DFT results

LDA predicts that rhombohedral CdTe2Zn [R3m, #160] has a calculated bandgap of 0.4 eV. r2SCAN+rVV10 predicts that Sc3InN4 [Pm-3m] has a calculated bandgap of 0.8 eV. GGA-PBE predicts that trigonal K2NaNb3S9 [P3m1, #156] has a calculated bandgap of 0.5 eV. GGA-PBE gives Ti2AuCuSi4 [P-4m2] (at 15 GPa) a calculated bandgap of 0.0 eV.